{"compound": "amorphous In-Ga-Zn oxide (In:Ga:Zn = 2:1:2)", "system": "Zn atom (bonded to 4 O; 3.49 Å from the defect) at an O vacancy holding two H (charge +2; as one H on metal and a hydroxyl; the missing O was bonded to 1 In, 1 Ga and 2 Zn; nearest metals Zn at 1.8 Å, Zn at 2.0 Å, Ga at 2.2 Å, In at 2.9 Å and Zn at 3.3 Å)", "method": "HSE06 on r2SCAN geometries", "remark": "such values missed their lab check; a learned potential made the glass; the sign means little, as η is near 1", "zinc-67 quadrupolar coupling C_Q [MHz]": -28.6}
{"compound": "glassy InGaZnO₄", "system": "Zn atom (bonded to 5 O; to 4 O without the defect; 3.28 Å from the defect) at interstitial H (charge -1; as H on metal; nearest metals In at 1.9 Å, In at 2.0 Å, Zn at 3.3 Å, Zn at 3.3 Å and Ga at 3.3 Å)", "method": "HSE06 on r2SCAN geometries", "remark": "such values missed their lab check; a learned potential made the glass; usually not the lowest form at this charge", "zinc-67 quadrupolar coupling C_Q [MHz]": -19.7}
{"compound": "amorphous Ga-Zn mixed oxide with a molar Ga-to-Zn ratio of 1:5", "system": "Zn atom (bonded to 4 O; 3.75 Å from the defect) at an O vacancy holding one H (charge -1; as H on metal; the missing O was bonded to 4 Zn; nearest metals Zn at 1.4 Å, Zn at 1.6 Å, Zn at 1.8 Å, Zn at 2.2 Å and Zn at 3.6 Å)", "method": "r2SCAN meta-GGA", "remark": "such values missed their lab check; a learned potential made the glass; metals trap two of the electrons, and in HSE06 such forms are almost never as stable as charge +1; the sign means little, as η is near 1", "zinc-67 quadrupolar coupling C_Q [MHz]": 25.6, "electric field gradient asymmetry parameter": 0.90}
{"compound": "amorphous In-Zn mixed oxide with a molar In-to-Zn ratio of 1:5", "system": "Zn atom (bonded to 5 O; 3.82 Å from the defect) at interstitial H (charge +1; as a hydroxyl; nearest metals Zn at 2.3 Å, Zn at 2.4 Å, Zn at 2.4 Å, Zn at 2.5 Å and Zn at 2.9 Å)", "method": "HSE06 on r2SCAN geometries", "remark": "such values missed their lab check; a learned potential made the glass; includes a lasting rearrangement of the glass; the sign means little, as η is near 1", "zinc-67 quadrupolar coupling C_Q [MHz]": 16.7}
{"compound": "amorphous oxide with a metal composition of In:Ga:Zn = 1:1:4", "system": "Zn atom (bonded to 4 O; 3.86 Å from the defect) at an O vacancy (charge 0; the missing O was bonded to 4 Zn; nearest metals Zn at 1.7 Å, Zn at 1.8 Å, Zn at 2.0 Å, Zn at 2.1 Å and Zn at 2.8 Å)", "method": "HSE06 on r2SCAN geometries", "remark": "such values missed their lab check; a learned potential made the glass", "zinc-67 quadrupolar coupling C_Q [MHz]": 21.9}
{"compound": "amorphous Ga-Zn mixed oxide with a molar Ga-to-Zn ratio of 1:1", "system": "Zn atom (bonded to 4 O; 3.67 Å from the defect) at an O vacancy holding one H (charge -1; as H on metal; the missing O was bonded to 1 Ga and 3 Zn; nearest metals Ga at 1.5 Å, Zn at 1.7 Å, Zn at 1.8 Å, Zn at 2.0 Å and Ga at 3.3 Å)", "method": "LAK on r2SCAN geometries", "remark": "such values missed their lab check; a learned potential made the glass; metals trap two of the electrons, and in HSE06 such forms are almost never as stable as charge +1; the sign means little, as η is near 1", "zinc-67 quadrupolar coupling C_Q [MHz]": -20.9}
{"compound": "amorphous oxide with a metal composition of In:Ga:Zn = 5:1:3", "system": "Zn atom (bonded to 4 O at 1.98 to 2.04 Å), quenched sample no. 3, free of defects", "method": "r2SCAN meta-GGA", "remark": "such values missed their lab check; a learned potential made the glass", "zinc-67 quadrupolar coupling C_Q [MHz]": 24.7, "electric field gradient asymmetry parameter": 0.50}
{"compound": "amorphous oxide with a metal composition of In:Ga:Zn = 1:3:6", "system": "Zn atom (bonded to 5 O at 2.00 to 2.21 Å), quenched sample no. 1, free of defects", "method": "r2SCAN with semicore states", "remark": "such values missed their lab check; a learned potential made the glass; the sign means little, as η is near 1", "zinc-67 quadrupolar coupling C_Q [MHz]": -19.1}
{"compound": "amorphous In-Zn mixed oxide with a molar In-to-Zn ratio of 1:2", "system": "Zn atom (bonded to 4 O; 3.55 Å from the defect) at an O vacancy holding one H (charge +1; as H on metal; the missing O was bonded to 2 In and 2 Zn; nearest metals Zn at 2.0 Å, Zn at 2.1 Å, In at 2.1 Å, In at 2.4 Å and Zn at 3.4 Å)", "method": "LAK on r2SCAN geometries", "remark": "such values missed their lab check; a learned potential made the glass; the sign means little, as η is near 1", "zinc-67 quadrupolar coupling C_Q [MHz]": 20.3}
{"compound": "amorphous oxide with a metal composition of In:Ga:Zn = 4:1:1", "system": "Zn atom (neighbours O at 1.98, 1.99 and 2.01 Å; H at 1.61 Å; nearest metal In at 2.77 Å; 1.61 Å from the defect) at interstitial H (charge -1; as H on metal; nearest metals Zn at 1.6 Å, In at 1.8 Å, In at 3.0 Å, Ga at 3.2 Å and In at 3.2 Å)", "method": "HSE06 on r2SCAN geometries", "remark": "such values missed their lab check; a learned potential made the glass; usually not the lowest form at this charge", "zinc-67 quadrupolar coupling C_Q [MHz]": 20.2, "electric field gradient asymmetry parameter": 0.36}
{"compound": "amorphous In-Zn oxide (In:Zn = 1:3)", "system": "Zn atom (bonded to 4 O at 1.91 to 2.08 Å), defect-free, quenched sample 3", "method": "r2SCAN with semicore states", "remark": "such values missed their lab check; a learned potential made the glass", "zinc-67 quadrupolar coupling C_Q [MHz]": 21.5}
{"compound": "amorphous In-Zn mixed oxide with a molar In-to-Zn ratio of 2:1", "system": "Zn atom (bonded to 4 O at 1.91 to 2.13 Å), quenched sample no. 2, free of defects", "method": "r2SCAN meta-GGA", "remark": "such values missed their lab check; a learned potential made the glass", "zinc-67 quadrupolar coupling C_Q [MHz]": 24.7, "electric field gradient asymmetry parameter": 0.67}
{"compound": "amorphous oxide with a metal composition of In:Ga:Zn = 4:2:3", "system": "Zn atom (bonded to 4 O; 2.42 Å from the defect) at interstitial H (charge +1; as a hydroxyl; nearest metals Zn at 2.3 Å, Zn at 2.4 Å, In at 2.7 Å, In at 2.8 Å and Ga at 2.9 Å)", "method": "LAK on r2SCAN geometries", "remark": "such values missed their lab check; a learned potential made the glass; the structure isn't a minimum in HSE06; includes a lasting rearrangement of the glass", "zinc-67 quadrupolar coupling C_Q [MHz]": 13.3}
{"compound": "amorphous oxide with a metal composition of In:Ga:Zn = 1:1:2", "system": "Zn atom (bonded to 4 O; 3.91 Å from the defect) at an O vacancy holding two H (charge 0; as two H on metals; the missing O was bonded to 2 In and 2 Zn; nearest metals Zn at 2.1 Å, Zn at 2.2 Å, In at 2.2 Å, In at 2.5 Å and Zn at 3.5 Å)", "method": "HSE06 on r2SCAN geometries", "remark": "such values missed their lab check; a learned potential made the glass", "zinc-67 quadrupolar coupling C_Q [MHz]": -12.1}
{"compound": "amorphous Ga-Zn mixed oxide with a molar Ga-to-Zn ratio of 1:2", "system": "Zn atom (bonded to 4 O at 1.94 to 2.13 Å), quenched sample no. 1, free of defects", "method": "LAK on r2SCAN geometries", "remark": "such values missed their lab check; a learned potential made the glass", "zinc-67 quadrupolar coupling C_Q [MHz]": 24.9}
{"compound": "amorphous oxide with a metal composition of In:Ga:Zn = 5:1:6", "system": "Zn atom (bonded to 4 O; 2.38 Å from the defect) at interstitial H (charge +1; as a hydroxyl; nearest metals Zn at 2.4 Å, Zn at 2.4 Å, In at 2.5 Å, Zn at 2.8 Å and In at 2.9 Å)", "method": "LAK on r2SCAN geometries", "remark": "such values missed their lab check; a learned potential made the glass", "zinc-67 quadrupolar coupling C_Q [MHz]": -15.5}